ordered Ge0.5Si0.5As (P3m1) was studied in r²SCAN+rVV10, where its theoretical bandgap equals 0.25 eV. YTh2N3 (P-3m1) was studied in DFT (r2SCAN), where its theoretical bandgap equals 0.00 eV. Within r²SCAN+U, K2BaCu2O3 (Amm2) is found to have a theoretical bandgap of 2.24 eV. Within hybrid DFT (HSE06), Ca2LuInSe4 (Cmmm) is found to have a theoretical bandgap of 1.36 eV.